DFT results

crystal	system	method	remark	reactant adsorption energy (negative if bound) [eV]
α-cristobalite SiO2(101) with 4.9 single silanols per nm²	reaction O-SiH2(NEt2)* + NH2 → O-SiH2(NEtCHMe)* + NH3 (hydrogen abstraction by a radical; following O-H* + SiH2(NEt2)2 → O-SiH2(NEt2)* + HNEt2; the grafted Si is bonded to one O of the surface), 1.63 nm² cell	r²SCAN+rVV10	not checked against measurements	-0.40